Computed values

ordered MnSi₀.₅Ge₀.₅ [P2₁, no. 4]; DFT-PBEsol; electronic DOS in a window of about ±0.2 eV centered on the Fermi energy 0.684 states/eV per atom; spin polarization ratio near the Fermi energy -42.51 %; largest atomic spin magnetic moment 1.081 Bohr magnetons
rock-salt titanium(IV) carbide [Fm3̄m, no. 225]; WC; electronic DOS in a window of about ±0.2 eV centered on the Fermi energy 0.150 states/eV per atom
NbNiAl₂ [I4̄m2, no. 119], (100)-oriented surface, 7.5 Å thick; DFT-PBE; electronic DOS in a window of about ±0.2 eV centered on the Fermi energy 0.895 states/eV per atom
ordered Ta₀.₅Nb₀.₅N [P3̄m1, no. 164], (101̄0)-oriented surface, 5.1 Å thick; DFT-PBE; electronic DOS in a window of about ±0.2 eV centered on the Fermi energy 0.630 states/eV per atom
ordered Hf₀.₅Zr₀.₅N [P6̄m2, no. 187], (112̄0)-oriented surface, 9.4 Å thick; DFT (LDA); electronic DOS in a window of about ±0.2 eV centered on the Fermi energy 0.496 states/eV per atom
GaSb [I-4m2], (100) surface, 13.6 Å film; DFT-PBEsol; electronic DOS in a window of about ±0.2 eV centered on the Fermi energy 0.447 states/eV per atom
TiNiSi₄ [R3̄m, no. 166], (112̄0)-oriented surface, 7.3 Å thick; DFT (r2SCAN); electronic DOS in a window of about ±0.2 eV centered on the Fermi energy 0.426 states/eV per atom
SnPb₂CGe₂ [I4̄m2, no. 119], (100)-oriented surface, 4.2 Å thick; rev-vdW-DF2 (remark: doubtful); electronic DOS in a window of about ±0.2 eV centered on the Fermi energy 0.084 states/eV per atom